We ran Boltzmann equation in r2SCAN+U on GeV2O4 (Fd-3m) (temperature: 300) (remark: without scattering by spins) and found that its mean lattice thermal conductivity in r2SCAN+U at 300 K is 45.0 W/(m K), its lattice thermal conductivity in its worst direction at 300 K by the Boltzmann equation in r2SCAN+U is 44.97 W/(m K) and its ratio of the best direction's lattice thermal conductivity to the worst's at 300 K by the Boltzmann equation in r2SCAN+U is 1.00.

When Al3MoO6 (R3) (temperature: 300, grain: 20) is calculated with Boltzmann equation in PET-OMat, on a structure that the potential relaxed and DFT didn't, the share of the lattice thermal conductivity that is tunnelling between modes at 300 K by the Boltzmann equation in a learned potential is 3.43 %, the share of the heat-carrying phonons' scattering that is by four-phonon collisions at 300 K by the Boltzmann equation in a learned potential is 3.4 %, the free path beyond which half of the heat is carried at 300 K by the Boltzmann equation in a learned potential is 48.1 nm, the lattice thermal conductivity along a at 300 K by the Boltzmann equation in a learned potential is 12.11 W/(m K), the lattice thermal conductivity along b at 300 K by the Boltzmann equation in a learned potential is 12.11 W/(m K) and the lattice thermal conductivity along c at 300 K by the Boltzmann equation in a learned potential is 11.34 W/(m K).

When a (001)-oriented surface of Sb4O4BrF3 (Pm) is calculated with r2SCAN+rVV10, the surface energy is 0.14 J/m2.

When NaScSi (P4/nmm) is calculated with G0W0 from r2SCAN, the electrons' onset of fast impact ionisation by G0W0 is 2.7 eV, the calculated band gap by G0W0, as the ionisation rates use it is 1.10 eV, the holes' onset of fast impact ionisation by G0W0 is 1.5 eV and the lifetime of electrons 15 eV above the conduction bottom by G0W0 is 0.27 fs.

When Zn3NF3 (Pm-3m) is calculated with r²SCAN, the density is 5.81 g/cm³, the energy above competing phases is 50 meV/atom and the cohesive energy is 3.35 eV/atom.

When Rb3CuO3 (P21/c) (temperature: 300) is calculated with Boltzmann equation in PET-MAD, on a structure that the potential relaxed and DFT didn't, the share of the lattice thermal conductivity that is tunnelling between modes at 300 K by the Boltzmann equation in a learned potential is 46.00 %, the share of the heat-carrying phonons' scattering that is by four-phonon collisions at 300 K by the Boltzmann equation in a learned potential is 20.0 %, the free path beyond which half of the heat is carried at 300 K by the Boltzmann equation in a learned potential is 3.4 nm, the lattice thermal conductivity along a at 300 K by the Boltzmann equation in a learned potential is 0.61 W/(m K), the lattice thermal conductivity along b at 300 K by the Boltzmann equation in a learned potential is 0.72 W/(m K) and the lattice thermal conductivity along c at 300 K by the Boltzmann equation in a learned potential is 0.71 W/(m K).

When Ga6Sn2GeSe9 (P31m) is calculated with r2SCAN+rVV10, the formation energy is -0.55 eV/atom.

We ran HSE on rocksalt SnTe (Fm-3m) and found that its least vertical distance from the electrons' band to the next, near its edge, in HSE06, up to 5 eV is 0.37 eV.

When As2Se3 (C2/m) is calculated with HSE06+D3, the net magnetic moment is 0.00 μB/atom.

We ran r2SCAN, of the electrons alone, at long wavelengths on AlB3O6 (Pnma) and found that its birefringence is 0.059 and its refractive index is 1.569.

We ran r²SCAN on Sr4Be2GeSi3O14 (Cm) and found that its net magnetic moment is 0.00 μB/atom.

When γ-SnF2 is calculated with r2SCAN+rVV10, the net magnetic moment is 0.00 μB/atom.

We ran r²SCAN on a (010)-oriented surface of Mn8InSn3S16 (Pmmm) and found that its surface energy is 0.41 J/m2.

When Hf7C5Cl4 (P-3m1) (wavelength: 555, thickness: 200) is calculated with GGA-PBEsol, the redness a* is -15, the yellowness b* is -10, the chroma C* is 18, the share of sunlight that a flat surface absorbs is 56 %, the transmittance of daylight through a film 200 nm thick is 3 % and the width of the hyperbolic range of photon energy is 0.00 eV.

We ran r²SCAN on FeOCl-type ZrNCl and found that its formation energy is -2.08 eV/atom.

We ran r2SCAN+rVV10 on Mg3ZnO2(NO3)(OH)3 (P2_1) and found that its volume is 9.4 Å³/atom.